Crystal & Space group & Method & Result \\
\hline
CsF$_{6}$GaSr & #149 & r²SCAN & volume 20.8 A^3/atom \\
Ba2AgO2F2 & I4/mmm & r²SCAN & T$_{vis}$ of a 10 nm film 95 %; hyperbolic window width 1.37 eV; mean imaginary part of the interband dielectric function from 800 to 2500 nm 0.08 \\